First-principles data

Crystal  Case  Functional  Remark  Result
SiH3CH3* → SiH2CH3* + H* on the Si-terminated CoSi2(111) surface with 0.7 iPr-DAD/nm² preadsorbed  1.49 nm² cell, iPr-dad: 1,4-diisopropyl-1,4-diazabutadiene  rev-vdW-DF2  DFT didn't follow the whole path; an earlier saddle may be higher  Si-H distance in the transition state (breaking bond) 1.95 Å; magnitude of the transition state's imaginary frequency (rigid slab) 254 cm-1; net Bader charge on the adsorbate in the transition state -0.06 e; zero-point correction to the forward barrier -0.04 eV
dissociation of adsorbed SiH4 into adsorbed SiH3 and H on the Br-covered, Si-terminated TaSi2(10-12) surface (7.9 Br nm⁻²)  slab area 1.53 × 10⁻¹⁴ cm² per cell  rev-vdW-DF2  the layer has a lower arrangement that the search missed; the surface itself rearranges; the layer rearranges into a higher form than its reference, and a lower one may exist; may include a further rebuilding of the surface; getting through the layer probably has a higher barrier  Si-H distance in the transition state (breaking bond) 2.07 Å; magnitude of the transition state's imaginary frequency (rigid slab) 146 cm-1; net Bader charge on the adsorbate in the transition state -0.82 e; zero-point correction to the forward barrier -0.07 eV
reaction Si3H8* + Cl* → SiH3SiH2SiH2* + HCl* on Si-terminated PtSi(011) (axes b < a < c) precovered with 6.3 Cl per nm²  slab area 1.58 × 10⁻¹⁴ cm² per cell  rev-vdW-DF2  -  Si-H distance in the transition state (breaking bond) 2.20 Å; H-Cl distance in the transition state (forming bond) 1.71 Å; magnitude of the transition state's imaginary frequency (rigid slab) 637 cm-1; net Bader charge on the adsorbate in the transition state 0.14 e; zero-point correction to the forward barrier -0.08 eV